Computed values

| Crystal | Symmetry | Method | Remark | Energy of mixing from LiBaF3 and AgBaF3 in the Pm-3m structure [meV/atom] |
|---|---|---|---|---|
| LiAgBa2F6 | Fm-3m | SevenNet-l3i5 (machine-learned potential) | doubtful: the cell and its end members may not have kept one structure | -33.81 |